crystal & symmetry & functional & average Pb-site bond length (6 nearest neighbors) [Å] \\
\hline
Pb2BiSbSe5 & Cm & r2SCAN & 3.066 \\
Ca2Pb3O8 & C2/m & r2SCAN & 2.193 \\